First-principles data

monoclinic C$_{2}$H$_{6}$Hg$_{2}$O$_{6}$Te$_{2}$ in C2/c, No. 15, 6 GPa
functional: r²SCAN+D4
cell volume per atom: 10.3 Å3/atom

MgZr4N5 in I4/m
functional: hybrid DFT (HSE06)
cell volume per atom: 11.6 Å3/atom

tetragonal ordered Hg$_{0.4}$Zn$_{0.6}$Te in I-4m2, No. 119, under biaxial strain of +3% in the (001) plane
functional: rev-vdW-DF2
cell volume per atom: 32.2 Å3/atom

ScAl6GaN8 in P3m1
functional: MACE-MPA-0+D3(BJ) (machine-learned potential)
cell volume per atom: 11.0 Å3/atom

tetragonal Ti$_{2}$CoZn in P4/mmm, No. 123
functional: DFT (PBEsol)
cell volume per atom: 13.8 Å3/atom

rhombohedral C$_{3}$H$_{12}$AlN in R3m, No. 160, 2 GPa
functional: PET-OMat-S+D3(BJ) (machine-learned potential)
cell volume per atom: 8.1 Å3/atom

Ti3Nb3Ge4 in Amm2, -1% biaxial strain in the (001) plane
functional: BEEF-vdW
cell volume per atom: 16.3 Å3/atom

Pt2AuTe6 in P-31m, #162
functional: OFR2
cell volume per atom: 24.9 Å3/atom

orthorhombic ordered Sn$_{0.4}$Ge$_{0.3}$Si$_{0.3}$ in Imm2, No. 44, under biaxial strain of -3% in the (001) plane
functional: DFT (PBEsol)
cell volume per atom: 25.4 Å3/atom

cubic WCu$_{7}$ in Fm-3m, No. 225
functional: r²SCAN+rVV10
cell volume per atom: 12.1 Å3/atom

BaSrSc4O8 in P-31m
functional: DFT-LDA
cell volume per atom: 15.8 Å3/atom

trigonal VSn$_{2}$S$_{5}$Se in P3m1, No. 156
functional: rev-vdW-DF2
cell volume per atom: 21.7 Å3/atom